Simulation summary

* a layer of atomic F on the N-terminated ε-TaN(10-11) surface, 4.8 F atoms/nm²: rev-vdW-DF2 (remark: this method missed its lab check on pure metals) ⟨E_ads⟩ per F, reference HF(g) − ½ H2(g), negative if exothermic -2.26 eV
* F-covered Mo(111) surface, 5.8 F atoms/nm²: BEEF-vdW on rescaled rev-vdW-DF2 geometries (remark: the same calculation in rev-vdW-DF2 missed its lab check on pure metals; metastable, as a structure with another adatom moved lies lower) ⟨E_ads⟩ per F, reference HF(g) − ½ H2(g), negative if exothermic -1.56 eV
* layer of F adatoms on Al/Co-terminated CoAl(110), 10.3 F atoms/nm²: rev-vdW-DF2 (remark: this method missed its lab check on pure metals; magnetic, but relaxed without spin; metastable, as a structure with another adatom moved lies lower) ⟨E_ads⟩ per F, reference HF(g) − ½ H2(g), negative if exothermic -1.04 eV
* a layer of atomic F on the Al-terminated NiAl(100) surface, 10.6 F atoms/nm²: r²SCAN+rVV10 on rescaled rev-vdW-DF2 geometries (remark: the same calculation in rev-vdW-DF2 missed its lab check on pure metals; the clean slab may be magnetic; metastable, as a structure with a displaced host atom lies lower) ⟨E_ads⟩ per F, reference HF(g) − ½ H2(g), negative if exothermic -2.19 eV